First-principles data

crystal & symmetry & theory & bulk modulus [GPa] \\
\hline
Li3MgPd2 & Pmm2 & r2SCAN+rVV10 & 57 \\
LiAs (lithium monoarsenide) & #14 & r2SCAN+rVV10 & 37 \\